Computed values

| formula | symmetry | system | functional | remark | result |
|---|---|---|---|---|---|
| monoclinic strontium aluminate | - | Si on the Al site (SiAl), crystallographic site 2a located at 0.22, 0.32, 0.71 | r2SCAN with HSE06 band edges | further charges may be stable | (+/-) transition level below the conduction band 0.08 eV |
| B-niobium pentoxide | #15 | O vacancy (VO), at (0.11, 0.45, 0.97), Wyckoff 8f | r2SCAN with HSE06 band edges | further charges may be stable | (2+/+) double donor level below the conduction band 0.57 eV |
| tetragonal BaTiO3 | P4mm | Fe on Ba's site | r2SCAN with HSE06 band edges | By its imaginary polar vibration the perfect crystal would distort at 0 K, and these numbers are for the undistorted form; this method failed its lab check on such levels | (+/0) donor level below the conduction band 0.91 eV |
| X1-yttrium orthosilicate | - | native Si interstitial (Si_i) | r2SCAN with HSE06 band edges | further charges may be stable | (3-/4-) transition level below the conduction band 0.24 eV |